DFT-r2SCAN predicts that a Ga atom (bonded to 4 O; 3.35 Å from the defect) at an O vacancy holding one H (charge -1; as H on metal; the missing O was bonded to 3 In and 1 Ga; nearest metals Ga at 1.5 Å, In at 2.4 Å, In at 2.4 Å, In at 2.5 Å and Ga at 3.6 Å) in amorphous In-Ga-O with In:Ga = 1:1 (remark: not checked against measurements; a learned potential made the glass; it may ionize in a larger cell; metals trap two of the electrons, and in HSE06 such forms are almost never as stable as charge +1; without the cell's charged background, about 0.2 eV higher per unit of positive charge; with the core hole its sign may differ) has a Ga 1s binding energy shift without final-state effects, relative to the Ga average in the defect-free film of -0.01 eV and an initial-state Ga 1s core-level binding energy shift relative to the same atom in the defect-free structure of -0.15 eV. rev-vdW-DF2 gives the reaction Ti(CH3CH(CH2)CH3)CpCl2* → Ti(CH3C(CH2)CH3)CpCl2* + H* on Al-terminated γ-TiAl(110) (remark: the barrier may be far too high, as the path may not begin at the reactant's lowest pose; further bonds break past the saddle) a C-H bond length in the transition state (breaking bond) of 1.56 Å, a net adsorbate charge at the transition state from Bader analysis of -1.64 e and a ZPE correction to the forward barrier of -0.13 eV. LC-ωPBE-D3(BJ)/SMD//B3LYP-D4 predicts that the aqueous cleavage of the Si-Si bond of SiF3-SiH2OH (a cluster model of silicon) by HF2⁻ (3 further explicit waters, etchant at 1 mol/L, associative path) (remark: this method missed its lab check) has a ΔG<sub>RC</sub> relative to isolated reactants (T = 25 °C) of 10.7 kJ mol⁻¹, a free energy of the Si–F bond-forming transition state TS1 relative to the isolated reactants at 25 °C of 13.1 kJ mol⁻¹, a G<sub>rel</sub> of the 1st intermediate (adduct, T = 25 °C, referenced to separated reactants) of -22.1 kJ mol⁻¹, a Gibbs free energy ΔG at 25 °C of the second transition state, in which the Si–F bond forms and hydrogen is transferred, referenced to infinitely separated reactants of 3.3 kJ mol⁻¹, a free energy of intermediate 2 (an adduct) with respect to the isolated reactants at 25 °C of -5.1 kJ mol⁻¹ and a TS3 Gibbs energy relative to the reactant asymptote, Si-Si bond rupture, 25 °C of 55.5 kJ mol⁻¹. DFT-r2SCAN gives an In atom (bonded to 5 O; to 6 O without the defect; 2.45 Å from the defect) at an O vacancy holding one H (charge -1; as H on metal; the missing O was bonded to 3 In and 1 Ga; nearest metals Ga at 1.7 Å, In at 1.9 Å, In at 2.4 Å, In at 2.5 Å and In at 3.6 Å) in amorphous In-Ga oxide (In:Ga = 3:1) (remark: such values missed their lab check, which had only other elements; a learned potential made the glass; it may ionize in a larger cell; metals trap two of the electrons, and in HSE06 such forms are almost never as stable as charge +1) a nuclear quadrupole interaction constant C_Q(¹¹⁵In) of 313 MHz and an electric field gradient asymmetry parameter of 0.68. ωB97X-D3(BJ) gives gaseous TaH2Cp2I a magnitude of the dipole moment of 6.86 D. r2SCAN molecular dynamics predicts that the recoil ejection of AlCl2 from the surface of Cl-modified Al(110) (8.9 Cl nm⁻² added to the bare surface) (kick along the outward normal to the group AlCl2 as a whole, which has 2 Al-Cl bonds to the surface and whose Al lies 1.66 Å below the highest atom, 0.90 nm² cell at 0 K) (remark: not checked against measurements; may be off, as the trajectory didn't conserve energy well) has an outward E<sub>kin</sub> of AlCl<sub>3</sub> after escape (estimate for 3.123 eV recoil) of 0.10 eV. r2SCAN+rVV10 predicts that the band of the antisymmetric C-H stretch of CH2 bonded to C and three Ru (one mode per cell) at the reacting site after the step ZnEt2 → ZnEt* + Et* on bare Ru(0001) (1.0 nm² cell) (remark: such values missed their lab check in r2SCAN+rVV10; the product may have lower forms) has a harmonic vibrational frequency of 2398 cm⁻¹ and a ν̃_harm with H replaced by ²H of 1769 cm⁻¹. r2SCAN+rVV10 gives a C atom (in a molecule with no bond to the surface; bonded to 3 C and Ru; one of 2 alike) of intact adsorbed Ru(EtCp)2 on hydroxylated (-111) surface of monoclinic HfO<sub>2</sub> with 2.3 terminal and 2.3 bridging OH groups per nm² (coverage 0.76 per nm²) a d<sub>min</sub>(C–C) of 1.43 Å, a longest C–C bond of 1.50 Å, a d(C–Ru) of 2.18 Å and a height relative to the topmost heavy atom of the surface before adsorption of 4.0 Å.